DFT results

When TiTa2NbO8 (010) [Imm2, #44] (3.4 Å thick) is calculated with r2SCAN, the work function Φ is 4.8 eV.
We ran PBE on neutral Al on the Si site in SiAl7 [P4/mmm, #123] (Si-rich environment, 32 atoms per supercell) (remark: doubtful: it includes the strain energy of another functional's geometry) and found that its E_form is -0.4 eV.
We ran PBEsol on ZrSi2GeO8 [P2/m, #10] and found that its harmonic average of the effective mass of holes over crystal directions is 1.544 m_e, its G_H is 145.4 GPa, its Hill Young's modulus E_H is 366.4 GPa, its frequency of the highest optical mode at Γ in the computed cell is 890.2 cm^-1 and its E_mix (ref. ZrGe3O8 and ZrSi3O8, both P2/m) is 9.187 meV/atom.
When CoAu3Cu2Sn6 [P-3m1, #164] is calculated with PET-OMat-S (machine-learned potential), the lowest optical-branch frequency at the BZ center (negative for an imaginary mode) is 34.02 cm^-1.